DFT results

[r²SCAN] Pd7Cu5, (100) film, about 7 Å thick ({10-10} on the underlying hexagonal axes), with Ni for the outermost Cu: magnetic moment per atom = 0.19 μB per atom
[PBEsol+SOC] VReMoO8 (space group P3m1): magnetic moment per atom = 0.18 μB per atom